Si$_3$N$_4$/Al$_{0.25}$Ga$_{0.75}$N (polar faces), N atom (bonded to 2 Si at 1.73 to 1.74 Å and 1 Ga at 1.88 Å; 2.9 Å from the defect's centre; 1.1 Å into the amorphous Si3N4 from the interface at the metal face (0001) of Al0.25Ga0.75N) at an N dangling bond (backed by two Si and one Ga) (charge -1; 1.3 Å into the amorphous Si3N4 from the interface at the metal face (0001) of Al0.25Ga0.75N) in a stack; PBEsol ΔSCF on HSE06 geometries (remark: atoms' shifts narrowly missed their lab check; one small model of the interface; includes this model's interface dipole); N 1s binding energy shift referenced to the average in the interior of defect-free Al$_{0.25}$Ga$_{0.75}$N: -0.99 eV; ΔE$_{init}$(N 1s) relative to the mean binding energy inside defect-free Al$_{0.25}$Ga$_{0.75}$N: -1.36 eV; screening part of ΔBE(N 1s) vs. avg. BE inside defect-free Al$_{0.25}$Ga$_{0.75}$N: 0.37 eV
Ga vacancy point defect near the junction of GaN(0001) and Al$_{0.5}$Ga$_{0.5}$N lattice-coherent with it in the plane, 4.2 Å inside GaN from its N-polar (000$\bar{1}$) interface with Al$_{0.5}$Ga$_{0.5}$N (interface 2), bonded to 4 N; TASK (remark: one site in one model; one charge is only metastable; the defect moves or rebonds away from this site; a broken-symmetry spin state; the same calculation in HSE06 missed its lab check); thermodynamic charge-state transition energy (+2/+1) from the valence band top of GaN: -0.33 eV
S at the coincidence interface of Mo(110) with Ta-terminated WC-type TaN(0001), one solute atom per 1.05 nm², matched at 15:14 surface cells, rotated by 0.4°, TaN strained by 1.4% and -0.7%; DFT-PBEsol (remark: not checked against measurements; an idealized interface, with no sites tried inside the TaN); segregation energy at the most stable site, relative to a substitutional site in bulk Mo (negative = favorable segregation): -0.55 eV
amorphous Ga2O3, O atom (bonded to 3 Ga at 1.81 to 1.97 Å) (the lower in coupling of 2 such), defect-free, quenched sample 7; r2SCAN with semicore states (remark: such values missed their lab check; a learned potential made the glass); ¹⁷O NMR quadrupolar coupling parameter C_Q: 4.56 MHz